{"compound": "CrF3", "space_group": "Fddd", "method": "r²SCAN+U with spin-orbit coupling", "canting angle [°]": 0.26, "canting-induced net magnetic moment per magnetic atom [μB]": 0.013}
{"compound": "CdTcO3", "space_group": "Pnma", "method": "r²SCAN with spin-orbit coupling", "canting angle [°]": 1.23, "canting-induced net magnetic moment per magnetic atom [μB]": 0.053}
{"compound": "YCrO3", "space_group": "Pnma", "method": "r²SCAN+U with spin-orbit coupling", "canting angle [°]": 1.60, "canting-induced net magnetic moment per magnetic atom [μB]": 0.081}
{"compound": "FePO4", "space_group": "Cmcm", "method": "r²SCAN+U with spin-orbit coupling", "canting angle [°]": 0.59, "canting-induced net magnetic moment per magnetic atom [μB]": 0.050}